First-principles data

* Fe3Ni2 [C2/m]: LDA density of states within about 0.2 eV of the Fermi level 0.995 states/eV per atom, spin polarisation near the Fermi level -63.14 %, largest spin moment on one atom 2.641 μB [experiment: Fe0.6Ni0.4 (alloy, Fm-3m): ordered moment 2.44 μB (polycrystal, for Fe, 298 K, disordered, neutron scattering)]
* TiNiGe2 [Pmn2_1, orthorhombic]: LDA density of states within about 0.2 eV of the Fermi level 0.422 states/eV per atom
* BaCu [P6_3/mmc, hexagonal], (10-10) slab, 7.8 Å thick: PBE density of states within about 0.2 eV of the Fermi level 0.830 states/eV per atom
* L12 Pd3Fe [Pm-3m, cubic], (111) slab, 8.8 Å thick: PBEsol density of states within about 0.2 eV of the Fermi level 0.874 states/eV per atom, spin polarisation near the Fermi level -47.88 %, largest spin moment on one atom 3.262 μB
* PdNiGe2 [P2_1/m, monoclinic]: PBEsol density of states within about 0.2 eV of the Fermi level 0.368 states/eV per atom
* L10 NiFe [P4/mmm], (110) surface, 5.3 Å film: PBE (remark: doubtful: the k-mesh, or the interpolation on it, may be too coarse) density of states within about 0.2 eV of the Fermi level 1.004 states/eV per atom, spin polarisation near the Fermi level -67.38 %
* ordered Hf0.5Zr0.5N [P4/mmm, tetragonal], (110) slab, 9.0 Å thick: LDA density of states within about 0.2 eV of the Fermi level 0.363 states/eV per atom
* ZrSi2 [Cmcm], (001) surface, 9.2 Å film: PBE density of states within about 0.2 eV of the Fermi level 0.383 states/eV per atom
* SrCu2Ga [R-3m, rhombohedral], (11-20) slab, 8.5 Å thick: r2SCAN density of states within about 0.2 eV of the Fermi level 0.612 states/eV per atom
* NiAl2 [Immm], (001) surface, 8.0 Å film: r2SCAN density of states within about 0.2 eV of the Fermi level 0.493 states/eV per atom
* TiMoSi2 [Pmn2_1, orthorhombic], (100) slab, 5.9 Å thick: PBE density of states within about 0.2 eV of the Fermi level 0.762 states/eV per atom
* umangite (Cu3Se2), (100) slab, 12.5 Å thick: PBEsol density of states within about 0.2 eV of the Fermi level 0.680 states/eV per atom
* CoNiAl [P3m1, trigonal], (11-20) slab, 6.5 Å thick: PBEsol density of states within about 0.2 eV of the Fermi level 1.107 states/eV per atom, spin polarisation near the Fermi level -39.54 %, largest spin moment on one atom 1.474 μB
* Pt, thin film exposing the (111) face, thickness ≈ 9 Å, Ir substituted for the outermost Pt: PBE density of states within about 0.2 eV of the Fermi level 1.971 states/eV per atom
* β-MoB2 [R-3m], (11-20) surface, 6.0 Å film: PBE density of states within about 0.2 eV of the Fermi level 0.462 states/eV per atom
* MnCoB4 [Pmm2], (110) surface, 4.7 Å film: PBEsol (remark: doubtful) density of states within about 0.2 eV of the Fermi level 0.557 states/eV per atom